When the first-formed intermediate in the aqueous reaction of H3PO4 with the TiO2 model cluster Ti(OH)3-OTi(OH)3 that cleaves the titanium–oxygen bond (no further explicit waters, etchant at 1 mol/L, a path on which the metal first binds the new group; at this point: with the bond whole and a new group other than water on the metal) is calculated with ωB97M-V/SMD//B3LYP-D4, the Ti-O Wiberg bond order (bond to the leaving group) is 1.07, the IAO atomic charge at the Ti centre is 1.54 e and the IAO-derived partial atomic charge on the O being displaced is -0.72 e. We ran ωB97M-V/SMD//B3LYP-D4 on the second intermediate in the aqueous cleavage of the Ti-O bond of Ti(OSiH3)2(OH)-OSiH3 (a cluster model of a silicate of Ti) by HF2⁻ (3 further explicit waters, etchant at 1 mol/L, a path on which the metal first binds the new group; at this point: with the bond whole and a new group other than water on the metal) and found that its Ti-O Wiberg bond order (bond to the leaving group) is 0.87, its IAO atomic charge at the Ti centre is 1.52 e and its IAO-derived partial atomic charge on the O being displaced is -0.89 e. We ran ωB97M-V/SMD//B3LYP-D4 on the transition state in the aqueous cleavage of the Ti-O bond of Ti(OSiH3)2(OH)-OSiH3 (a cluster model of a silicate of Ti) by OH⁻ (3 further explicit waters, etchant at 1 mol/L, hydrolysis; at this point: Ti-O breaks) and found that its Ti-O Wiberg bond order (bond to the leaving group) is 0.06, its IAO atomic charge at the Ti centre is 1.41 e and its IAO-derived partial atomic charge on the O being displaced is -0.90 e.